Simulation summary

- surface reaction between Al(CH₃)₂* and MoO₂Cl₂* giving Al(CH₃)₂Cl* and MoO₂Cl* on molybdenum (321): r²SCAN+rVV10//rev-vdW-DF2 (remark: the same calculation in rev-vdW-DF2 missed its lab check; the barrier may be too low, as DFT didn't follow the whole path; a much lower path may exist) E_a relative to separately adsorbed reactants 2.17 eV